Q: What does PBEsol give for AuCu3-type ScIn3 (space group Pm-3m) (-3.6% uniaxial strain along [111], other dimensions held)?
A: The average DOS within approximately ±0.2 eV of the Fermi level is 0.485 states/eV per atom and the σ (uniaxial, tension positive) is -4.421 GPa.

Q: What does PBE give for ordered Ta<sub>0.5</sub>Nb<sub>0.5</sub>C (space group R-3m, #166) ((0001) biaxial strain, ε = +1.5%)?
A: The average DOS within approximately ±0.2 eV of the Fermi level is 0.331 states/eV per atom and the Fermi velocity averaged over the Fermi surface is 7.441 10⁵ m/s.

Task: estimate the r2SCAN result for Mg<sub>2</sub>ScSbO<sub>2</sub> (space group I4/mmm, #139) (4 GPa).
Answer: average DOS within approximately ±0.2 eV of the Fermi level 0.019 states/eV per atom

Task: estimate the PBE result for TaHfCN (space group R3m, #160) (keeping the TaNbCN lattice).
Answer: average DOS within approximately ±0.2 eV of the Fermi level 0.281 states/eV per atom and Fermi velocity averaged over the Fermi surface 8.045 10⁵ m/s

Task: estimate the PBE result for intermetallic FeCo<sub>2</sub>Ni (space group Cmmm, #65) ((001) plane strained biaxially by -1.5%, remaining dimensions unchanged).
Answer: average DOS within approximately ±0.2 eV of the Fermi level 0.948 states/eV per atom, Fermi velocity averaged over the Fermi surface 2.841 10⁵ m/s, spin polarization P close to the Fermi level -66.96 %, largest atomic spin magnetic moment 2.508 μB, E<sub>strained</sub> − E<sub>unstrained</sub> 8.064 meV atom⁻¹ and mean in-plane stress (negative in compression) -7.514 GPa

Task: estimate the PBEsol result for barium pernitride (space group C2/c, #15) (uniaxial strain ∥ [100]: -3.6%).
Answer: average DOS within approximately ±0.2 eV of the Fermi level 0.479 states/eV per atom, E<sub>strained</sub> − E<sub>unstrained</sub> 3.501 meV atom⁻¹ and σ (uniaxial, tension positive) -1.711 GPa

Task: estimate the PBE+D3(BJ) result for molybdenum rhenium sulfide (MoReS<sub>4</sub>) (space group R3m, #160) (4.5 GPa).
Answer: average DOS within approximately ±0.2 eV of the Fermi level 0.560 states/eV per atom

Task: estimate the LDA result for ordered Zr<sub>0.5</sub>Ti<sub>0.5</sub>N (space group R-3m, #166).
Answer: average DOS within approximately ±0.2 eV of the Fermi level 0.379 states/eV per atom

Task: estimate the WC result for ZrN (space group Fm-3m) (on the lattice of NbN).
Answer: average DOS within approximately ±0.2 eV of the Fermi level 0.285 states/eV per atom

Task: estimate the LDA (VWN) result for hafnium tantalum carbide (HfTa<sub>2</sub>C<sub>3</sub>) (space group P-3m1, #164) ((0001) biaxial strain, ε = -1.2%).
Answer: average DOS within approximately ±0.2 eV of the Fermi level 0.286 states/eV per atom

Q: What does r2SCAN+rVV10 give for calcium ruthenium trioxide (space group I4/mcm, #140)?
A: The average DOS within approximately ±0.2 eV of the Fermi level is 0.302 states/eV per atom, the spin polarization P close to the Fermi level is -96.87 % and the largest atomic spin magnetic moment is 1.464 μB.

Q: What does SCAN give for MoAlB MAB phase (10 GPa)?
A: The average DOS within approximately ±0.2 eV of the Fermi level is 0.204 states/eV per atom.

Task: estimate the SCAN result for SbVSe<sub>4</sub> (space group P-6m2, #187).
Answer: average DOS within approximately ±0.2 eV of the Fermi level 0.312 states/eV per atom, spin polarization P close to the Fermi level 21.34 % and largest atomic spin magnetic moment 1.223 μB

Q: What does r2SCAN give for magnesium cobalt nickel carbide (Mg<sub>2</sub>Co<sub>3</sub>Ni<sub>3</sub>C<sub>2</sub>) (space group P4mm, #99)?
A: The average DOS within approximately ±0.2 eV of the Fermi level is 0.647 states/eV per atom and the energy difference ΔE with respect to the Pmmm ordered configuration is 5.066 meV atom⁻¹.

Task: estimate the PBE+SOC result for molybdenum niobium selenide (MoNbSe<sub>4</sub>) (space group P-6m2, #187).
Answer: average DOS within approximately ±0.2 eV of the Fermi level 0.462 states/eV per atom

Task: estimate the LDA result for lanthanum iridium silicide (LaIrSi<sub>3</sub>) (space group I4mm, #107) ((001) plane strained biaxially by -3%, remaining dimensions unchanged).
Answer: average DOS within approximately ±0.2 eV of the Fermi level 0.307 states/eV per atom, E<sub>strained</sub> − E<sub>unstrained</sub> 33.16 meV atom⁻¹ and mean in-plane stress (negative in compression) -10.67 GPa

Q: What does PBE+D3 give for SiC<sub>3</sub> (space group Pmm2, #25) (8 GPa)?
A: The average DOS within approximately ±0.2 eV of the Fermi level is 0.071 states/eV per atom.

Q: What does PBEsol give for intermetallic IrRu<sub>2</sub>Co (space group P-6m2, #187)?
A: The average DOS within approximately ±0.2 eV of the Fermi level is 0.953 states/eV per atom, the spin polarization P close to the Fermi level is 1.61 %, the largest atomic spin magnetic moment is 1.093 μB, the direction-averaged Drude plasma frequency is 6.754 eV, the intraband plasma frequency ω<sub>p</sub> (E ∥ ab) is 7.152 eV and the c-axis Drude plasma frequency is 5.875 eV.

Q: What does RPBE give for intermetallic MnPtPdNi (space group Pmmm, #47)?
A: The average DOS within approximately ±0.2 eV of the Fermi level is 0.866 states/eV per atom, the Fermi velocity averaged over the Fermi surface is 3.366 10⁵ m/s, the spin polarization P close to the Fermi level is 2.59 % and the largest atomic spin magnetic moment is 3.485 μB.

Q: What does PBE give for HfW2N3 (space group P-3m1)?
A: The average DOS within approximately ±0.2 eV of the Fermi level is 0.405 states/eV per atom.

Q: What does rev-vdW-DF2 give for tungsten diphosphide (space group C2/m, #12) (uniaxial strain ∥ [010]: +0.8%)?
A: The average DOS within approximately ±0.2 eV of the Fermi level is 0.313 states/eV per atom, the E<sub>strained</sub> − E<sub>unstrained</sub> is 0.817 meV atom⁻¹ and the σ (uniaxial, tension positive) is 2.087 GPa.

Q: What does PBE give for intermetallic LaPt<sub>5</sub> (space group P6/mmm, #191)?
A: The average DOS within approximately ±0.2 eV of the Fermi level is 0.714 states/eV per atom.

Task: estimate the r2SCAN result for NbMoC2 (space group Pmm2) (+1% biaxial strain in the (001) plane).
Answer: average DOS within approximately ±0.2 eV of the Fermi level 0.616 states/eV per atom, Fermi velocity averaged over the Fermi surface 3.730 10⁵ m/s, E<sub>strained</sub> − E<sub>unstrained</sub> 4.695 meV atom⁻¹ and mean in-plane stress (negative in compression) 6.574 GPa

Q: What does PBE give for Pd<sub>6</sub>SiGe<sub>2</sub> (space group P3, #143) ((0001) biaxial strain, ε = +0.8%)?
A: The average DOS within approximately ±0.2 eV of the Fermi level is 0.223 states/eV per atom and the mean in-plane stress (negative in compression) is 0.605 GPa.